DFT results

AbBcBbA BcCaCcB to AbBcBbA CaAbAaC sliding transition of a parallel MoSi₂N₄ bilayer, under a normal load of 8 GPa, stacking sequence read from the bottom, uppercase = anion; rev-vdW-DF2 (remark: the same calculation in r2SCAN+rVV10 missed its lab check); shear domain-wall width w from the Frenkel-Kontorova (FK) model 4.02 nm